Calculated properties

With r²SCAN+rVV10, we obtain for the reaction MoF6 → MoF5* + F* (with one of the surface's O pulled off it and onto the Mo in the product's settled form) on amorphous HfO₂ with 6.7 × 10¹⁴ F atoms/cm² (1.19 nm² supercell) (remark: one patch of a glass that a learned potential made; the slab has a lower form) a Bader charge of the reacting O atom at the transition state of -0.94 e, a Bader charge of the reacting Hf atom at the transition state of 2.77 e, a Bader charge of the reacting Mo atom at the transition state of 3.10 e and a Bader charge of the reacting F atom at the transition state of -0.73 e.

Calculations on the etch step *Ti + *OH + HBr(g) → *Ti-Br + H2O(g) (HBr turning OH into H2O, with its Br going to Ti; once the site has reacted with 1 HBr) on clean tetragonal SrTiO₃(001) with TiO₂ as the outermost layer (1.21 nm² surface cell) with r²SCAN+rVV10 (remark: the reference surface relaxed to a lower form) yield a Bader charge of the reacting O atom at the transition state of -1.28 e, a Bader charge of the reacting Br atom at the transition state of -0.25 e and a Bader charge of the reacting H atom at the transition state of 0.26 e.

With r²SCAN+rVV10, we obtain for the reaction O-[C4H12NSi]* + MoOF4 → O-MoOF3* + [C4H12NSi]F at a full inhibitor layer of bis(dimethylamino)dimethylsilane (bound by SiMe2(NMe2)2 + H* → SiC4H12N* + C2H7N; 2.1 per nm²), less one molecule per cell, on a-SiO₂ (4.1 OH/nm²) (1.45 nm² supercell) (remark: an unconfirmed saddle; one patch of a glass that a learned potential made; the reference layer relaxed to a lower form; the slab has a lower form) a Bader charge of the reacting O atom at the transition state of -1.48 e, a Bader charge of the reacting Si atom at the transition state of 3.05 e, a Bader charge of the reacting Mo atom at the transition state of 3.01 e and a Bader charge of the reacting F atom at the transition state of -0.80 e.

Calculations on the etch step *GaBr2 + HBr(g) → *GaBr2-Br + H (on 1 Br) (HBr splitting its H-Br bond; once the site has reacted with 2 HBr) on amorphous-phase InGaZnO₄ with a clean, unfunctionalized surface (at a site with one Ga that starts bonded to O at 1.86, O at 1.96, O at 2.01, O at 2.03 and Br at 2.36 Å, 1.16 nm² cell) with r²SCAN+rVV10 (remark: one patch of a glass that a learned potential made; the path only exchanges a proton, and ends with the molecule whole; the reference surface relaxed to a lower form; the site starts with other ligands than the equation's; charges from the smooth valence density) yield a Bader charge of the reacting O atom at the transition state of -1.19 e, a Bader charge of the reacting Ga atom at the transition state of 1.80 e, a Bader charge of the reacting Br atom at the transition state of -0.34 e and a Bader charge of the reacting H atom at the transition state of 0.27 e.

Calculations on the reaction O-H* + Hf(NMe2)4 → O-Hf(NMe2)3* + HNMe2 (Hf(NMe2)4 = tetrakis(dimethylamido)hafnium) at a full inhibitor layer of acetic acid (bound by AcOH + OH* → C2H3O2* + H2O; 5.7 per nm²), less one molecule per cell, on wz-CoO(0001) with 5.7 bridging OH nm⁻², as a model of the native oxide on cobalt (1.40 nm² supercell) with r²SCAN+rVV10 yield a Bader charge of the reacting O atom at the transition state of -1.28 e, a Bader charge of the reacting H atom at the transition state of 0.53 e, a Bader charge of the reacting Hf atom at the transition state of 2.50 e and a Bader charge of the reacting N atom at the transition state of -1.22 e.

With r²SCAN+rVV10, we obtain for the reaction O-H* + Ru(EtCp)2 → O-Ru(EtCp)* + EtCpH (Ru(EtCp)2 = bis(ethylcyclopentadienyl)ruthenium) at a full inhibitor layer of bis(dimethylamino)dimethylsilane (bound by SiMe2(NMe2)2 + H* → SiC4H12N* + C2H7N; 2.3 per nm²), less one molecule per cell, on hydroxylated monoclinic ZrO2(-111), with 4.5 bridging OH per nm² (1.33 nm² cell) a Bader charge of the reacting O atom at the transition state of -1.20 e, a Bader charge of the reacting H atom at the transition state of 0.40 e, a Bader charge of the reacting Ru atom at the transition state of 0.79 e and a Bader charge of the reacting C atom at the transition state of -0.21 e.

With r²SCAN+rVV10, we obtain for the reaction C4H9* + H2O → C4H10 + OH* at a full inhibitor layer of butanethiol (bound by BuSH → C4H9* + S* + ½ H2; 2.7 per nm²) on clean W(110) (1.48 nm² supercell) a Bader charge of the reacting O atom at the transition state of -1.26 e and a Bader charge of the reacting H atom at the transition state of 0.63 e.

Calculations on the reaction PCl3 → PCl2* + Cl* on a-Al₂O₃ (7.2 OH/nm²) (1.11 nm² supercell) with r²SCAN+rVV10 (remark: one patch of a glass that a learned potential made; the slab has a lower form) yield a Bader charge of the reacting O atom at the transition state of -1.41 e, a Bader charge of the reacting Al atom at the transition state of 2.59 e, a Bader charge of the reacting P atom at the transition state of 1.46 e and a Bader charge of the reacting Cl atom at the transition state of -0.61 e.

Calculations on the etch step *ReO + *O → ReO2(g) (the Re is an adatom, and takes O from the terrace) on Re(0001) bearing 3.8 terrace O per nm² (1.05 nm² surface cell) with r²SCAN+rVV10 yield a Bader charge of the reacting O atom at the transition state of -1.07 e.

Calculations on the reaction O-H* + HfCl4 → O-HfCl3* + HCl at a full inhibitor layer of butylphosphonic acid (bound by BuPO3H2 + OH* → PC4H10O3* + H2O; 4.7 per nm²), less one molecule per cell, on a-Ta₂O₅ (4.7 OH/nm²) (1.27 nm² supercell) with r²SCAN+rVV10 (remark: an unconfirmed saddle; one patch of a glass that a learned potential made; the reference layer relaxed to a lower form; the slab has a lower form) yield a Bader charge of the reacting O atom at the transition state of -1.32 e, a Bader charge of the reacting H atom at the transition state of 0.43 e, a Bader charge of the reacting Hf atom at the transition state of 2.54 e and a Bader charge of the reacting Cl atom at the transition state of -0.44 e.

With r²SCAN+rVV10, we obtain for the reaction O-H* + MoCl5 → O-MoCl4* + HCl on Cu2O(100) with 5.6 bridging OH per nm² (a model of copper's native oxide) (1.43 nm² cell) a Bader charge of the reacting O atom at the transition state of -1.14 e, a Bader charge of the reacting H atom at the transition state of 0.42 e, a Bader charge of the reacting Mo atom at the transition state of 1.95 e and a Bader charge of the reacting Cl atom at the transition state of -0.44 e.

With r²SCAN+rVV10, we obtain for the reaction O-H* + Ru(tmm)(CO)3 → O-Ru(CO)3(tmm·H)* (Ru(tmm)(CO)3 = tricarbonyl(trimethylenemethane)ruthenium) at a full inhibitor layer of 3-hexyne (bound by hexyne + H* → C6H11*; 2.7 per nm²), less one molecule per cell, on amorphous MoO₃ with 4.1 × 10¹⁴ OH/cm² (model of Mo native oxide) (1.46 nm² supercell) (remark: a surface atom is drawn up, over an unknown barrier; an unconfirmed saddle; one patch of a glass that a learned potential made) a Bader charge of the reacting O atom at the transition state of -1.00 e, a Bader charge of the reacting H atom at the transition state of 0.30 e, a Bader charge of the reacting Ru atom at the transition state of 0.95 e and a Bader charge of the reacting C atom at the transition state of -0.24 e.

Calculations on the reaction [C5H7O2]* + Mo(CO)6 → [C5H7O2]Mo(CO)5* + CO at a full inhibitor layer of acetylacetone (enol) (bound by Hacac → C5H7O2* + ½ H2; 3.3 per nm²) on clean Mo(110) (1.54 nm² supercell) with r²SCAN+rVV10 (remark: an unconfirmed saddle) yield a Bader charge of the reacting O atom at the transition state of -1.22 e, a Bader charge of the reacting Mo atom at the transition state of 1.48 e and a Bader charge of the reacting C atom at the transition state of 1.13 e.

Calculations on the reaction Ru(chd)(CO)3 → Ru(chd)(CO)2* + CO (Ru(chd)(CO)3 = tricarbonyl(1,3-cyclohexadiene)ruthenium) on β-phase Si₃N₄(0001) covered by 6.0 OH and 6.0 NH per nm² (1.50 nm² supercell) with r²SCAN+rVV10 (remark: the slab has a lower form) yield a Bader charge of the reacting O atom at the transition state of -1.48 e, a Bader charge of the reacting Ru atom at the transition state of 0.82 e and a Bader charge of the reacting C atom at the transition state of 1.12 e.

With r²SCAN+rVV10, we obtain for the reaction [C5H7O2]* + Mo(MeCp)(CO)2(NO) → [C5H7O2]Mo(MeCp)(CO)(NO)* + CO (Mo(MeCp)(CO)2(NO) = dicarbonyl(methylcyclopentadienyl)(nitrosyl)molybdenum) at a full inhibitor layer of acetylacetone (enol) (bound by Hacac → C5H7O2* + ½ H2; 3.4 per nm²), less one molecule per cell, on pristine TiN(100) (1.78 nm² supercell) (remark: an unconfirmed saddle) a Bader charge of the reacting O atom at the transition state of -1.27 e, a Bader charge of the reacting Mo atom at the transition state of 1.64 e and a Bader charge of the reacting C atom at the transition state of 1.02 e.

With r²SCAN+rVV10, we obtain for the reaction O-H* + Ru(EtCp)2 → O-Ru(EtCp)* + EtCpH (Ru(EtCp)2 = bis(ethylcyclopentadienyl)ruthenium) on a-TiO₂ (4.1 OH/nm²) (1.46 nm² supercell) (remark: one patch of a glass that a learned potential made) a Bader charge of the reacting O atom at the transition state of -1.00 e, a Bader charge of the reacting H atom at the transition state of 0.14 e and a Bader charge of the reacting Ru atom at the transition state of 0.78 e.

With r²SCAN+rVV10, we obtain for the reaction O-H* + Hf(NMe2)4 → O-Hf(NMe2)3* + HNMe2 (Hf(NMe2)4 = tetrakis(dimethylamido)hafnium) at a full inhibitor layer of aniline (bound by aniline + OH* → C6H6N* + H2O; 3.8 per nm²), less one molecule per cell, on model Ru native oxide: disordered RuO₂ overlayer on Ru(0001), 3.8 OH per nm² (1.57 nm² supercell) (remark: its electronic state is in doubt; one patch of a glass that a learned potential made) a Bader charge of the reacting O atom at the transition state of -1.18 e, a Bader charge of the reacting H atom at the transition state of 0.55 e, a Bader charge of the reacting Hf atom at the transition state of 2.51 e and a Bader charge of the reacting N atom at the transition state of -1.24 e.

With r²SCAN+rVV10, we obtain for the etch step *Ru + *OH + HBr(g) → *Ru-Br + H2O(g) (HBr turning OH into H2O; once the site has reacted with 1 HBr) on Ru(0001), with a quarter layer of O in hcp hollows (2×2) (1.01 nm² surface cell) (remark: the reference surface relaxed to a lower form; the saddle covers only a later part of the step; the saddle may be that of another motion) a Bader charge of the reacting O atom at the transition state of -1.19 e, a Bader charge of the reacting Br atom at the transition state of -0.45 e and a Bader charge of the reacting H atom at the transition state of 0.61 e.